Calculated properties

At the r2SCAN level, a Zn atom (bonded to 4 O; 3.74 Å from the defect) at interstitial H (charge -1; as a hydroxyl; nearest metals Ga at 2.4 Å, Zn at 2.5 Å, Ga at 3.1 Å, Ga at 3.6 Å and Zn at 3.6 Å) in amorphous InGaZnO4 of low density (5.24 g/cm³) (remark: not checked against measurements; a learned potential made the glass; it may ionize in a larger cell; metals trap two of the electrons, and in HSE06 such forms are almost never as stable as charge +1; includes a lasting rearrangement of the glass; without the cell's charged background, about 0.2 eV higher per unit of positive charge; with the core hole its sign may differ) shows an initial-state Zn 1s binding energy relative to the average for zinc in the defect-free film of -0.36 eV and an initial-state ΔBE(Zn 1s) vs. the same atom without the defect of -0.27 eV.